Calculated properties

Pt solute at the Σ3 (112)[1-10] STGB in fcc Rh, preferred segregation site, areal solute density 1/0.71 nm⁻²; r²SCAN; minimum Pt-Rh distance from the solute 2.67 Å; Q_Bader(Pt solute) -0.30 e; atomic volume of the Pt solute (Voronoi) 15.1 Å3